Task: estimate the r²SCAN+rVV10 result for HfF4 adsorbed on amorphous SiO2 with 2.1 OSiMe3 and 2.1 OH per nm² (coverage 0.69 per nm², intact) (remark: not checked against measurements; distant slab atoms move, so it may depend on the cell's size; one small patch, and a learned potential made the glass; the surface is metastable, as it has a lower form).
Answer: ΔE_ads (negative means binding) -1.49 eV

Q: What does ωB97M-V//r²SCAN+rVV10 give for NO bound to hydroxylated monoclinic HfO2(-111), areal OH densities: terminal 2.3/nm², bridging 2.3/nm² (undissociated, 0.76 molecules/nm²) (remark: not checked against measurements)?
A: The ΔE_ads (negative means binding) is -0.45 eV.

Q: What does r²SCAN+rVV10 give for N2O adsorbed on Si(100)-(2×1), with one NH2 and one H on each dimer, and every NH2 on the same side of the row (coverage 0.85 per nm², intact) (remark: not checked against measurements; at best metastable, as a reacted form is lower in r2SCAN+rVV10)?
A: The ΔE_ads (negative means binding) is -0.22 eV.

Task: estimate the RPBE//rev-vdW-DF2 result for the HCl/Mo(110) adsorption system (remark: the same calculation in rev-vdW-DF2 missed its lab check; some starts fell apart, so it may be short-lived).
Answer: binding energy to the surface (negative if bound) 0.06 eV

Q: What does r²SCAN+rVV10 give for B(OiPr)3 adsorbed on hydroxylated α-Al2O3(0001), with 15.3 bridging OH per nm² (coverage 0.73 per nm², intact) (remark: not checked against measurements)?
A: The ΔE_ads (negative means binding) is -0.96 eV.

Q: What does vdW-DF2 give for octafluorocyclobutane adsorbed on bare TiN(100) (coverage 0.86 per nm², intact) (remark: the same calculation in r2SCAN+rVV10 missed its lab check; at best metastable, as a reacted form is lower in r2SCAN+rVV10)?
A: The ΔE_ads (negative means binding) is -0.36 eV.

Q: What does r²SCAN+rVV10 give for CoCp2 adsorbed on β-Si3N4(0001) with 6.0 F and 6.0 NH per nm² (coverage 0.67 per nm², intact) (remark: not checked against measurements)?
A: The ΔE_ads (negative means binding) is -0.53 eV.